Calculated properties

The band of the O-H stretch of weakly hydrogen-bonded OH bonded to Si (the higher in wavenumber of 2 such; one mode per cell) at the reacting site before the step Hf-O-H* + HfCl4 → Hf-O-HfCl3* + HCl (earlier: HfCl4 binds at O-H and loses Cl as HCl, then H2O replaces the grafted group's Cl with OH, releasing HCl (three times)) on hydroxylated (101) face of α-cristobalite SiO<sub>2</sub> with 4.9 OH nm⁻² present as single silanols (1.6 nm² supercell) was studied in r²SCAN+rVV10 (remark: such values missed their lab check in r2SCAN+rVV10), where its vibrational frequency in the harmonic approximation equals 3747 cm⁻¹ and its harmonic vibrational frequency upon H-to-D isotopic substitution equals 2729 cm⁻¹.
Within r²SCAN+rVV10, the band of the bend of SiH bonded to three Si (2 modes per cell) at the reacting site after the step Si2H6(g) → Si2H5* + H* (at two bonded surface atoms (bare Si and bare Si)) on otherwise H-covered Si(110) (1.3 nm² cell) (remark: the product may have lower forms) is found to have an intensity-weighted mean harmonic frequency of 633 cm⁻¹ and a harmonic vibrational frequency upon H-to-D isotopic substitution of 482 cm⁻¹.